Calculated properties

* gas-phase dissociative electron attachment e⁻ + SnH3(SiMe3) → SnH2(SiMe3)⁻ + H: PBE0-D3(BJ)//ωB97X-D3(BJ) (remark: not checked against measurements) thermochemical threshold energy at 0 K 1.21 eV
* electron-induced breakup of a free Mo(CO) molecule into atomic molybdenum, the CO⁺ cation and 2 outgoing electrons: ωB97M-V//ωB97X-D3(BJ) (remark: not checked against measurements) thermochemical threshold energy at 0 K 14.49 eV
* gas-phase SiCl3⁺ production via e⁻ + SiCl3(O2CH) → SiCl3⁺ + O2CH + 2e⁻: CCSD(T)//ωB97X-D3(BJ) (remark: not checked against measurements) thermochemical threshold energy at 0 K 13.04 eV
* the gas-phase ion-pair formation e⁻ + InH(OiPr) → In(OiPr)⁺ + H⁻ + e⁻: PBE0-D3(BJ)//ωB97X-D3(BJ) (remark: not checked against measurements) thermochemical threshold energy at 0 K 8.36 eV
* the gas-phase ion-pair formation e⁻ + ReOBr → ReBr⁺ + O⁻ + e⁻: r2SCAN-D4//ωB97X-D3(BJ) (remark: not checked against measurements; includes a large, rough spin-orbit shift) thermochemical threshold energy at 0 K 13.11 eV
* gas-phase DEA reaction BCl(PH3) + e⁻ → B(PH3) + Cl⁻: B2GP-PLYP-D3(BJ)//ωB97X-D3(BJ) (remark: not checked against measurements; a ground state's spin is unsure; the neutral has a lower form) thermochemical threshold energy at 0 K 1.26 eV
* the gas-phase dissociative electron attachment e⁻ + SeH(NMe2) → SeH⁻ + NMe2: CCSD(T)//ωB97X-D3(BJ) (remark: not checked against measurements) thermochemical threshold energy at 0 K -0.07 eV
* polar dissociation of an isolated CH2FCH2 molecule to CH2F⁺ and CH2⁻ by electron impact, parent molecule: 2-fluoroethyl radical: r2SCAN-D4//ωB97X-D3(BJ) (remark: not checked against measurements) thermochemical threshold energy at 0 K 12.79 eV
* gas-phase DEA reaction CClBrI2 + e⁻ → CClI2 + Br⁻: ωB97M-V//ωB97X-D3(BJ) (remark: not checked against measurements) thermochemical threshold energy at 0 K -1.07 eV
* gas-phase DEA channel Ru(OAc)2 + e⁻ → Ru(OAc) + OAc⁻: B2GP-PLYP-D3(BJ)//ωB97X-D3(BJ) (remark: not checked against measurements) thermochemical threshold energy at 0 K 1.33 eV
* gas-phase DEA reaction SbH2Br + e⁻ → SbH2 + Br⁻: ωB97M-V//ωB97X-D3(BJ) (remark: not checked against measurements) thermochemical threshold energy at 0 K -0.64 eV
* dissociative ionization of gas-phase TiF2Cl2 by electron impact to give TiF2Cl⁺ + Cl + 2e⁻: B2GP-PLYP-D3(BJ)//ωB97X-D3(BJ) (remark: not checked against measurements) thermochemical threshold energy at 0 K 13.19 eV